Computed values

compound  symmetry  system  method  remark  separation of the nickel–aluminum neighbours most extended by the load at 10% applied tensile strain [Å]  separation of the nickel–aluminum neighbours most extended by the load at 12.5% applied tensile strain [Å]  separation of the nickel–aluminum neighbours most extended by the load at 15% applied tensile strain [Å]  separation of the nickel–aluminum neighbours most extended by the load at 17.5% applied tensile strain [Å]  separation of the nickel–aluminum neighbours most extended by the load at 20% applied tensile strain [Å]  separation of the nickel–aluminum neighbours most extended by the load at 22.5% applied tensile strain [Å]
NiAl  Pm-3m  in tension along [110], other stresses relaxed  r2SCAN  past the first instability in r2SCAN  2.608  2.646  2.685  2.725  2.767  2.809